Computed values

Q: What does r2SCAN + transition-state theory with r2SCAN vibrations give for tetragonal MoSi₂ (space group I4/mmm) (no deviation from stoichiometry) (remark: this method missed its lab check on diffusion in compounds; uses lower magnetic states in which it wasn't relaxed; may not be converged with the cell's size; a lower path may exist)?
A: The activation energy for net-transport (non-tracer) diffusion of Mo in the basal plane at 300 °C is 6.97 eV, the log10 of the mass-transport (not tracer) diffusion coefficient of Mo in cm²/s at 100 °C in the basal plane is -93.0, the log10 of the mass-transport (not tracer) diffusion coefficient of Mo in cm²/s at 300 °C in the basal plane is -60.2, the log10 of the mass-transport (not tracer) diffusion coefficient of Mo in cm²/s at 400 °C in the basal plane is -51.1, the pre-exponential factor of the net-transport (non-tracer) diffusion coefficient of Mo in the basal plane is 10 cm²/s and the activation volume for net-transport (non-tracer) diffusion of Mo in the basal plane is 1.25 atomic volumes.